- Rb₃K₂AgO₂Te in P4̄m2: r²SCAN crystal density 3.414 g/cm³, mean nearest-neighbour distance 2.626 Å, a 5.526 Å, unit cell dimension c 9.588 Å, average distance between Rb and its 2 nearest neighbours 2.779 Å, average distance between K and its 2 nearest neighbours 2.782 Å
- B1 MgSe: r²SCAN crystal density 4.206 g/cm³, mean nearest-neighbour distance 2.732 Å, a 5.464 Å, minimum distance from Mg to any other atom 2.732 Å; vs observed: density 4.21 g/cm³ (rock salt), a = 5.46 Å (rock salt, 300 K, X-ray diffraction)
- Ir₂PtAl₄ in R3̄m: r²SCAN crystal density 10.92 g/cm³, mean nearest-neighbour distance 2.517 Å, a 4.215 Å, unit cell dimension c 20.39 Å, average of the 14 shortest interatomic distances from the Pt site 2.778 Å
- CdAg₆Al in P6̄m2: r²SCAN crystal density 9.450 g/cm³, mean nearest-neighbour distance 2.873 Å, a 5.799 Å, unit cell dimension c 4.746 Å, average of the 12 shortest interatomic distances from the Cd site 2.906 Å
- ZnHfO₃ in R3c: r²SCAN crystal density 8.398 g/cm³, mean nearest-neighbour distance 2.002 Å, a 5.283 Å, unit cell dimension c 14.33 Å, average of the 6 shortest interatomic distances from the Hf site 2.091 Å
- VAg3 in Pm-3m: r²SCAN crystal density 8.986 g/cm³, mean nearest-neighbour distance 2.903 Å, a 4.106 Å, average of the 12 shortest interatomic distances from the Ag site 2.903 Å
- Cd₃Se₂Te in I4̄m2: GGA-PBEsol crystal density 5.716 g/cm³, mean nearest-neighbour distance 2.675 Å, a 4.413 Å, unit cell dimension c 18.58 Å, average of the 4 shortest interatomic distances from the Cd site 2.697 Å
- AlPtS₂ in R3̄m: r²SCAN crystal density 6.654 g/cm³, mean nearest-neighbour distance 2.289 Å, a 3.391 Å, unit cell dimension c 21.52 Å, average of the 2 shortest interatomic distances from the Pt site 2.264 Å
- Nb₂V₃Zn in Amm2: r²SCAN crystal density 7.429 g/cm³, mean nearest-neighbour distance 2.561 Å, a 3.158 Å, b lattice parameter 4.513 Å, unit cell dimension c 12.67 Å, average distance between V and its 8 nearest neighbours 2.670 Å
- FeAlH₆ in R3̄: GGA-PBEsol crystal density 2.814 g/cm³, mean nearest-neighbour distance 1.591 Å, a 4.158 Å, unit cell dimension c 10.51 Å, average of the 6 shortest interatomic distances from the Fe site 1.565 Å
- GaAl₂InAs₂PSb in Pm: r²SCAN crystal density 4.471 g/cm³, mean nearest-neighbour distance 2.467 Å, a 7.162 Å, b lattice parameter 4.148 Å, unit cell dimension c 7.186 Å, β (conventional cell) 109.7 degrees
- Cr₇Ge in Pm3̄, -1% (001) biaxial strain: r²SCAN crystal density 7.891 g/cm³, mean nearest-neighbour distance 2.299 Å, shortest center-to-vertex distance in the Cr coordination polyhedron 2.214 Å, largest Cr–ligand distance in the first coordination shell 2.780 Å, strain component in the direction normal to (001) 0.562 %
- Zr₂CrN in P3̄m1: GGA-PBEsol crystal density 6.807 g/cm³, mean nearest-neighbour distance 2.402 Å, a 3.160 Å, unit cell dimension c 14.01 Å, average of the 3 shortest interatomic distances from the Zr site 2.258 Å
- Mg₆GaSn in Amm2: r²SCAN crystal density 3.209 g/cm³, mean nearest-neighbour distance 3.078 Å, a 5.038 Å, b lattice parameter 6.462 Å, unit cell dimension c 10.63 Å, average of the 12 shortest interatomic distances from the Ga site 3.116 Å
- Tl₆MoO₁₂ in R3̄: r²SCAN crystal density 9.728 g/cm³, mean nearest-neighbour distance 2.050 Å, a 9.761 Å, unit cell dimension c 9.398 Å, average of the 6 shortest interatomic distances from the Mo site 1.925 Å
- HfScCo in Ima2: r²SCAN crystal density 8.663 g/cm³, mean nearest-neighbour distance 2.649 Å, average distance between Sc and its 4 nearest neighbours 2.711 Å, average distance between Hf and its 4 nearest neighbours 2.659 Å
- InAlGa₂AsSb₃ in Pm: r²SCAN crystal density 5.175 g/cm³, mean nearest-neighbour distance 2.592 Å, a 7.516 Å, b lattice parameter 4.335 Å, unit cell dimension c 7.538 Å, β (conventional cell) 109.5 degrees
- As₂SeSCl₂ in Pm: r2SCAN+D3(BJ) crystal density 3.824 g/cm³, mean nearest-neighbour distance 2.483 Å, average distance between S and its 3 nearest neighbours 2.441 Å, average distance between Se and its 3 nearest neighbours 2.550 Å
- Ag₂Al₂SSe₃ in C2: HSE crystal density 4.680 g/cm³, mean nearest-neighbour distance 2.393 Å, a 12.26 Å, b lattice parameter 5.980 Å, unit cell dimension c 5.907 Å, β (conventional cell) 118.0 degrees
- TiSnPtTe₆ in P3m1: r2SCAN+D3(BJ) crystal density 7.318 g/cm³, mean nearest-neighbour distance 2.802 Å, a 4.004 Å, unit cell dimension c 18.43 Å, average of the 3 shortest interatomic distances from the Te site 2.804 Å
- LaCo₂SbAs in Fmm2: r²SCAN crystal density 8.004 g/cm³, mean nearest-neighbour distance 2.542 Å, average distance between As and its 4 nearest neighbours 2.332 Å, average distance between Sb and its 4 nearest neighbours 2.503 Å
- LaPt₂Ge₂ in I4/mmm: r²SCAN crystal density 11.38 g/cm³, mean nearest-neighbour distance 2.694 Å, a 4.428 Å, unit cell dimension c 10.03 Å, average of the 4 shortest interatomic distances from the Pt site 2.531 Å; vs observed: a = 4.412, c = 9.923 Å (CeAl2Ga2 type)
- In₃GaSbAs₃ in R3m: r²SCAN crystal density 5.523 g/cm³, mean nearest-neighbour distance 2.599 Å, a 4.324 Å, unit cell dimension c 42.37 Å, average of the 4 shortest interatomic distances from the Sb site 2.698 Å
- Ti₂Mo in Fmmm: r²SCAN crystal density 6.452 g/cm³, mean nearest-neighbour distance 2.572 Å, a 3.172 Å, b lattice parameter 4.820 Å, unit cell dimension c 12.91 Å, average of the 14 shortest interatomic distances from the Ti site 2.992 Å
- La3SeS2 in P-3m1: r²SCAN crystal density 5.849 g/cm³, mean nearest-neighbour distance 2.959 Å, a 4.215 Å, unit cell dimension c 10.33 Å, average of the 6 shortest interatomic distances from the La site 2.982 Å
- CaO₂ in C2/c: r²SCAN crystal density 3.214 g/cm³, mean nearest-neighbour distance 1.800 Å, a 7.102 Å, b lattice parameter 3.568 Å, unit cell dimension c 6.706 Å, β (conventional cell) 118.8 degrees; vs observed: CaO2 (I4/mmm): density 3.23 g/cm³
- SrMgSe₂ in R3m: r²SCAN crystal density 4.414 g/cm³, mean nearest-neighbour distance 2.864 Å, a 4.079 Å, unit cell dimension c 21.14 Å, average of the 6 shortest interatomic distances from the Sr site 3.098 Å
- NaAgLiRhH₆ in P3m1: r²SCAN crystal density 3.510 g/cm³, mean nearest-neighbour distance 1.795 Å, a 5.160 Å, unit cell dimension c 5.062 Å, average distance between Na and its 9 nearest neighbours 2.530 Å, average distance between Ag and its 9 nearest neighbours 2.494 Å
- LaYAuZn in F4̄3m: GGA-PBEsol crystal density 8.476 g/cm³, mean nearest-neighbour distance 3.148 Å, a 7.269 Å, average of the 8 shortest interatomic distances from the Au site 3.148 Å
- Bi2Te2SeS in P-1: GGA-PBEsol crystal density 7.223 g/cm³, mean nearest-neighbour distance 2.739 Å, a 6.809 Å, b lattice parameter 7.527 Å, unit cell dimension c 7.884 Å, mean distance between the Bi site and its first-shell neighbors 2.963 Å
- BaCu₂VS₄ in I222: r²SCAN crystal density 4.044 g/cm³, mean nearest-neighbour distance 2.316 Å, a 6.067 Å, b lattice parameter 7.367 Å, unit cell dimension c 8.151 Å, average distance between Cu and its 5 nearest neighbours 2.617 Å
- ordered Mo₀.₅W₀.₅Co₃ in Cmmm: GGA-PBEsol crystal density 11.67 g/cm³, mean nearest-neighbour distance 2.514 Å, a 5.036 Å, b lattice parameter 7.107 Å, unit cell dimension c 5.036 Å, average distance between Mo and its 12 nearest neighbours 2.515 Å